compound; case; method; remark; standard half-cell reduction potential versus SHE [V]
aqueous half-reaction [WO(OH)2(H2O)3]²⁺ + H⁺ + e⁻ ⇌ [WO(OH)(H2O)4]²⁺; -; ωB97M-V/SMD//B3LYP-D4 with 12 explicit outer waters; the method's mean absolute error on like measurements is 0.19 V; 0.06
aqueous half-reaction [Ru(C6H5N3)(H2O)5]³⁺ + e⁻ ⇌ [Ru(C6H5N3)(H2O)5]²⁺; ligand, in any protonation state: benzotriazole; PBE0-D3(BJ)/SMD//B3LYP-D4 with no outer waters and a literature proton hydration energy; "the same calculation in ωB97M-V/SMD missed its lab check; the method's mean absolute error on like measurements is 0.38 V"; 0.86